Calculated properties

## reaction Al(dmap)(CH3)* → Al(dmap)* + CH3* on Al/Cu-terminated θ-CuAl2(101), dmap: 1-dimethylamino-2-propoxide
rev-vdW-DF2 results
remark: this method puts whole depositions too far uphill
reaction energy (each species adsorbed separately): 0.19 eV